{"formula": "Ba3Pd6P3Sb2As", "sg": "No. 8", "xc": "LAK", "remark": "doubtful: it includes the strain energy of another functional's geometry", "ΔH_mix relative to BaPd2PAs (P4mm) and BaPd2PSb (P4mm) [meV per atom]": 5.457}